First-principles data

r²SCAN run on Ti4Ge3Si (P21/m) finished: net moment = 0.0 μB/atom
vdW-DF-cx run on orthorhombic caesium selenide (No. 62) finished: net moment = 0.0 μB/atom
r²SCAN run on monoclinic Zn₃SeS₂ (No. 9) finished: net moment = 0.0 μB/atom
r²SCAN run on UNi4Cu (F-43m) finished: net moment = 0.1 μB/atom
r²SCAN run on orthorhombic Sn₃RbAs₃ (No. 62) finished: net moment = 0.0 μB/atom
r²SCAN run on tetragonal SnCaF₄ (No. 123) finished: net moment = 0.0 μB/atom
HSE run on HP-Bi2O3 (P31c) finished: net moment = 0.0 μB/atom
r²SCAN run on orthorhombic GaCaP (No. 62) finished: net moment = 0.0 μB/atom
r2SCAN+rVV10 run on monoclinic Li₄O₃H₃Cl (No. 11) finished: net moment = 0.0 μB/atom
HSE run on trigonal ZrTeSe (No. 156) finished: net moment = 0.0 μB/atom
r²SCAN run on Sc2WO6 (P42/mnm) finished: net moment = 0.0 μB/atom
r²SCAN run on hexagonal SrAl₉ZrO₁₈B (No. 176) finished: net moment = 0.0 μB/atom